Simulation summary

formula	symmetry	system	functional	remark	result
Nb4LiNaO10	#12	-	SevenNet-l3i5 (machine-learned potential)	-	highest Gamma-point phonon wavenumber of the calculated cell 782.8 cm^-1
NbTaP2	#7	-	r2SCAN	-	highest Gamma-point phonon wavenumber of the calculated cell 402.5 cm^-1; alloy formation enthalpy from the I41md parent compounds NbP and TaP -1.175 meV per atom
Ag4SeSO8	#22	-	SevenNet-l3i5 (machine-learned potential)	-	highest Gamma-point phonon wavenumber of the calculated cell 971.7 cm^-1; alloy formation enthalpy from the Fddd parent compounds Ag2SO4 and Ag2SeO4 -0.486 meV per atom
YGa2AlN4	P2/m	-	PET-OMAD-S (machine-learned potential)	-	highest Gamma-point phonon wavenumber of the calculated cell 685.7 cm^-1
TiZrCaBaO6	#216	-	SevenNet-0 (machine-learned potential)	-	highest Gamma-point phonon wavenumber of the calculated cell 804.7 cm^-1
Sn2Hf4SiGeO16	#115	-	MACE-MPA-0 (machine-learned potential)	-	highest Gamma-point phonon wavenumber of the calculated cell 939.4 cm^-1
SnSi4C5	#44	-	GFN1-xTB (tight binding)	-	highest Gamma-point phonon wavenumber of the calculated cell 871.1 cm^-1
Sc3Al2InN6	Pmm2	-	SevenNet-l3i5 (machine-learned potential)	-	highest Gamma-point phonon wavenumber of the calculated cell 689.5 cm^-1; alloy formation enthalpy from the Pmm2 parent compounds ScInN2 and ScAlN2 29.11 meV per atom
GaAlP2	#115	-	PBEsol	-	highest Gamma-point phonon wavenumber of the calculated cell 434.4 cm^-1
SnHfO4	#115	-	PBE	-	highest Gamma-point phonon wavenumber of the calculated cell 719.8 cm^-1
zinc-blende gallium phosphide	#216	-	PBEsol	-	highest Gamma-point phonon wavenumber of the calculated cell 359.5 cm^-1
cubic potassium hexafluorosilicate	-	-	LDA	-	highest Gamma-point phonon wavenumber of the calculated cell 740.4 cm^-1
In4As3P	#215	-	MACE-MPA-0 (machine-learned potential)	-	highest Gamma-point phonon wavenumber of the calculated cell 288.8 cm^-1; alloy formation enthalpy from the F-43m parent compounds InP and InAs -0.410 meV per atom
Sr2SbPSe6	-	sheet	PBEsol	-	highest Gamma-point phonon wavenumber of the calculated cell 430.3 cm^-1
Be4SeS3	#215	-	LAK	-	highest Gamma-point phonon wavenumber of the calculated cell 666.3 cm^-1; alloy formation enthalpy from the F-43m parent compounds BeSe and BeS 14.32 meV per atom
InAl2As3	I-4m2	-	PBEsol	-	highest Gamma-point phonon wavenumber of the calculated cell 367.3 cm^-1
Y4AsPSe3	#187	-	r2SCAN	-	highest Gamma-point phonon wavenumber of the calculated cell 253.2 cm^-1
LaLuO2Cl2	Imma	-	PBE	-	highest Gamma-point phonon wavenumber of the calculated cell 562.2 cm^-1
Janus SnSSe	P3m1	-	PBE+D3(BJ)	-	highest Gamma-point phonon wavenumber of the calculated cell 305.9 cm^-1
GaInPAs	#26	-	PET-MAD-S 1.6+D3(BJ) (machine-learned potential)	-	highest Gamma-point phonon wavenumber of the calculated cell 352.7 cm^-1
Al4B4N4As3P	#187	-	MACE-MPA-0+D3(BJ) (machine-learned potential)	doubtful: it relaxed to a cell whose proportions differ from the given one's by over 8%	highest Gamma-point phonon wavenumber of the calculated cell 802.3 cm^-1; alloy formation enthalpy from the P-6m2 parent compounds AlBNAs and AlBNP 0.618 meV per atom
Tl2Ga2SeS3	Pma2	-	PET-OMAD-S (machine-learned potential)	-	highest Gamma-point phonon wavenumber of the calculated cell 359.6 cm^-1
Cd2TeS	#115	-	PBE+D3(BJ)	-	highest Gamma-point phonon wavenumber of the calculated cell 254.4 cm^-1
GaAlIn2P3As	#25	-	PBE	-	highest Gamma-point phonon wavenumber of the calculated cell 378.0 cm^-1; alloy formation enthalpy from the Pmm2 parent compounds In2Al2P3As and In2Ga2P3As 4.612 meV per atom